First-principles data

a-MoO$_{3}$ vs. a-SiO$_{2}$ substrate pair (the former modeling Mo native oxide with 4.1 OH/nm², the latter with 4.1 OH/nm²), initial uptake of tetraisopropoxohafnium with no inhibitor, p$_{precursor}$ = 10 Pa by transition-state theory on HSE06-D3(BJ)//r2SCAN+rVV10 (no better than guessing on published processes) (remark: r2SCAN+rVV10 missed its lab check on sticking probabilities; first steps on ideal surfaces, not a film's selectivity; one patch of a glass that a learned potential made; the slab has a lower form; this approach missed its lab check on selectivity; uptake on oxidised Mo may be too high) -> log10 of the uptake rate on oxidised Mo over that on SiO$_{2}$ at 150 °C 0.0, log10 of the uptake rate on oxidised Mo over that on SiO$_{2}$ at 250 °C 0.0, log10 of the uptake rate on oxidised Mo over that on SiO$_{2}$ at 350 °C 0.0